DFT results

Crystal; Case; Theory; Remark; Result
amorphous TiO2; one H2 molecule; rev-vdW-DF2 on r2SCAN+rVV10 geometries; "not checked against measurements; a learned potential made the glass"; E(host + gas) − E(host) − E(free gas) at the most stable site (median of 5 cells) 0.18 eV
densified form of amorphous SiO2; one Ne atom; PBE0-D3(BJ) on r2SCAN+rVV10 geometries; "not checked against measurements; the glass is a bond-switching model"; E(host + gas) − E(host) − E(free gas) at the most stable site (median of 5 cells) -0.03 eV
amorphous Ta3N5; one H2O molecule; r2SCAN+rVV10; "not checked against measurements; a learned potential made the glass; for the intact gas, which may also react with the glass"; "E(host + gas) − E(host) − E(free gas) at the most stable site (median of 5 cells) -0.64 eV; median solution energy over 5 cells with zero-point correction (most favourable site in each, relative to the free gas, negative if bound) -0.54 eV"
porous OSG (SiCOH) with CH3/Si = 2/3 (Si27C18O45H54 cell); one triplet O2 molecule; PBE0-D3(BJ) on r2SCAN+rVV10 geometries; "not checked against measurements; the glass is a bond-switching model; the search can miss sites where the gas takes an electron or reacts"; E(host + gas) − E(host) − E(free gas) at the most stable site (median of 5 cells) -0.16 eV
hydrogenated amorphous carbon (a-C:H, 36 at.% H, C96H54 cell); one CO2 molecule; PBE0-D3(BJ) on r2SCAN+rVV10 geometries; "not checked against measurements; the glass is a bond-switching model; for the intact gas, which may also react with the glass"; E(host + gas) − E(host) − E(free gas) at the most stable site (median of 5 cells) -0.37 eV
amorphous SiOCN with 11 at.% H (Si40O40N18C10H14 model); one H2O molecule; rev-vdW-DF2 on r2SCAN+rVV10 geometries; "not checked against measurements; the glass is a bond-switching model; for the intact gas, which may also react with the glass"; E(host + gas) − E(host) − E(free gas) at the most stable site (median of 5 cells) -0.70 eV
P2O5-SiO2 glass with an atomic ratio Si:P of 8:1 (model composition Si32P4O74); one N2 molecule; rev-vdW-DF2 on r2SCAN+rVV10 geometries; "not checked against measurements; the glass is a bond-switching model"; E(host + gas) − E(host) − E(free gas) at the most stable site (median of 5 cells) -0.24 eV
hydrogenated amorphous silicon nitride (a-SiN:H, 20 at.% H, Si44N62H26 supercell); one HF molecule; PBE0-D3(BJ) on r2SCAN+rVV10 geometries; "not checked against measurements; the glass is a bond-switching model; for the intact gas, which may also react with the glass"; E(host + gas) − E(host) − E(free gas) at the most stable site (median of 5 cells) -0.69 eV